Simulation summary

| crystal | system | functional | remark | result |
|---|---|---|---|---|
| polar orthorhombic (Pca21) Hf$_{0.5}$Zr$_{0.5}$O$_2$ with Sr on 3.12% of the cation sites and compensating vacancies on 1.56% of the O sites | (111) layer biaxially strained by 0%, one Zr$_{16}$Hf$_{15}$SrO$_{63}$ quasirandom cell, no configurational averaging | r²SCAN+rVV10 | - | effective coordination number around Sr 6.3; mean bond length at Sr sites 2.441 Å; effective coordination number around Hf 6.7; mean bond length at Hf sites 2.129 Å; effective coordination number around Zr 6.6; mean bond length at Zr sites 2.143 Å |
| SrTiO$_3$ (perovskite, 4 f.u. cell, 1 Ba in place of Sr) | (001) film clamped to the lattice of SrVO3, space group Cmm2 | r²SCAN+rVV10 | not checked against measurements; for one orientation of the dopants | effective number of nearest neighbors around Sr 11.3; maximum atomic displacement of Sr relative to its ideal position 0.15 Å; average distance from Ti to its bonded neighbors 1.917 Å; length of the shortest bond to any titanium atom 1.833 Å; effective number of nearest neighbors around Ti 5.4; maximum atomic displacement of Ti relative to its ideal position 0.20 Å |
| P42/nmc tetragonal HfO$_2$, Sr on 6.25% of cation sites, compensating O vacancies on 3.12% of O sites | on a (111) polar-phase template at -2% epitaxial strain, in its own energetically favored orientation, one Hf$_{30}$Sr$_2$O$_{62}$ quasirandom configuration | r²SCAN+rVV10 | the tetragonal cell is distorted, and is tetragonal only on average | effective coordination number around Sr 7.3; mean bond length at Sr sites 2.491 Å; effective coordination number around Hf 6.6; mean bond length at Hf sites 2.122 Å; effective coordination number around O 3.3; mean bond length at O sites 2.130 Å |
| SrTiO$_3$ (perovskite, 4 f.u. cell, 3 Ba in place of Sr) | lowest arrangement found, (001) film at 0% biaxial strain, space group Pm | r²SCAN+rVV10 | not checked against measurements; for one orientation of the dopants | effective number of nearest neighbors around Sr 11.7; maximum atomic displacement of Sr relative to its ideal position 0.12 Å; average distance from Ti to its bonded neighbors 1.956 Å; length of the shortest bond to any titanium atom 1.872 Å; effective number of nearest neighbors around Ti 5.4; maximum atomic displacement of Ti relative to its ideal position 0.17 Å |
| P42/nmc tetragonal HfO$_2$, Sr on 9.38% of cation sites, compensating O vacancies on 4.69% of O sites | zero external stress, random alloy modelled by one Hf$_{29}$Sr$_3$O$_{61}$ SQS | r²SCAN+rVV10 | the tetragonal cell is distorted, and is tetragonal only on average | effective coordination number around Sr 6.9; mean bond length at Sr sites 2.450 Å; effective coordination number around Hf 6.6; mean bond length at Hf sites 2.133 Å; effective coordination number around O 3.4; mean bond length at O sites 2.146 Å |
| La/Sc co-doped SrTiO$_3$ perovskite (2 La replacing Sr and 2 Sc replacing Ti per 8 f.u.) | one quasi-random cell, stress-free, space group Cc | r²SCAN+rVV10 | not checked against measurements | effective number of nearest neighbors around Sr 10.1; maximum atomic displacement of Sr relative to its ideal position 0.11 Å; average distance from Ti to its bonded neighbors 1.948 Å; length of the shortest bond to any titanium atom 1.885 Å; effective number of nearest neighbors around Ti 5.7; maximum atomic displacement of Ti relative to its ideal position 0.13 Å |
| polar orthorhombic (Pca21) Hf$_{0.5}$Zr$_{0.5}$O$_2$ with Sr on 3.12% of the cation sites and compensating vacancies on 1.56% of the O sites | zero external stress, random alloy modelled by one Zr$_{16}$Hf$_{15}$SrO$_{63}$ SQS | r²SCAN+rVV10 | - | effective coordination number around Sr 6.3; mean bond length at Sr sites 2.440 Å; effective coordination number around Hf 6.7; mean bond length at Hf sites 2.129 Å; effective coordination number around Zr 6.6; mean bond length at Zr sites 2.143 Å |
| antipolar orthorhombic (Pbca) HfO2 with Sr on 3.12% of the cation sites and compensating vacancies on 1.56% of the O sites | stress-free, one quasi-random Hf31SrO63 cell | r²SCAN+rVV10 | - | effective coordination number around Sr 6.3; mean bond length at Sr sites 2.458 Å; effective coordination number around Hf 6.7; mean bond length at Hf sites 2.129 Å; effective coordination number around O 3.4; mean bond length at O sites 2.129 Å |